{"compound": "Ni4GeSi", "space_group": "Pmmn", "system": "-1.6% uniaxial strain along [010]", "method": "MACE-MPA-0 (machine-learned potential)", "strain energy Es [meV/atom]": 2.556, "uniaxial stress (tension positive) [GPa]": -4.584}
{"compound": "Nb2PbO6", "space_group": "R3, #146", "system": "+1.5% biaxial strain in the (0001) plane", "method": "PBEsol", "lattice constant a [angstrom]": 10.63, "c-axis length [angstrom]": 11.48, "density ρ [g/cm^3]": 6.508, "average nearest-neighbour interatomic distance [angstrom]": 1.975, "shortest center-to-vertex distance in the Pb coordination polyhedron [angstrom]": 2.300, "longest Pb–neighbour distance in the first coordination sphere [angstrom]": 3.015, "experiment": "unstrained Nb2PbO6 (phase not stated): density 6.6 g/cm³ (298 K)"}